Simulation summary

Ge(111):Br with one Br per top Ge, etch step Cl2(g) → Cl (on a further Br) + Cl (on a further Ge), with the surface's Ge-Br parted, which frees BrCl (the first reaction of Cl2 near the Ge-Ge back bond of (*Ge)3GeBr), lateral cell area of 1.25 nm²; RPBE//r2SCAN+rVV10 (remark: not checked against measurements); adsorption energy before reaction (negative if bound): 0.08 eV; reaction energy (from the separated reactants to the product): -0.30 eV
clean Si(111)-(2×2) adatom–rest-atom surface, etch step SOCl2(g) → Cl (on 1 Si) + SOCl (on 1 Si) (SOCl2 breaking its S-Cl bond), lateral cell area of 1.54 nm²; HSE06-D3(BJ)//r2SCAN+rVV10 (remark: not checked against measurements); adsorption energy before reaction (negative if bound): -0.59 eV; reaction energy (from the separated reactants to the product): -3.20 eV; energy of the same dissociation (from the separated reactants to its lowest product found, which may be bonded otherwise than in the equation): -3.40 eV
otherwise adsorbate-free InN(11-20) surface, reaction NH3(g) + Cl* → NH2* + HCl(g) (exchange with a surface group; the molecule's H atom bonds to the surface group's Cl atom, and the rest of the molecule stays on the surface) at a surface In atom, H adsorbed on a neighbouring N atom, 1.40 nm² slab cell; HSE06-D3(BJ)//r2SCAN+rVV10 (remark: not checked against measurements; the reference surface relaxed to a lower form; the surface rearranged as it relaxed); adsorption energy before reaction (negative if bound): -1.76 eV; reaction energy (from the separated reactants to the separated products): 1.41 eV
α-cristobalite SiO₂(101) slab with 4.9 single Si–OH groups per square nanometer of surface, reaction O-SiH3* + HCOOH → O-SiH2(O2CH)* + H2 (co-reactant's ligand exchange; following O-H* + SiH3(NiPr2) → O-SiH3* + HNiPr2; the grafted Si is bonded to one O of the surface), periodic cell with a 1.63 nm² cross section; RPBE//r2SCAN+rVV10 (remark: not checked against measurements); adsorption energy before reaction (negative if bound): -0.32 eV; reaction energy (from the separated reactants to the separated products): -0.50 eV; reaction energy (from the separated reactants to the separated products, at the best site found): -0.76 eV; reaction energy (from the separated reactants to the adsorbed products, before desorption): -0.48 eV; desorption energy of the gaseous product: -0.02 eV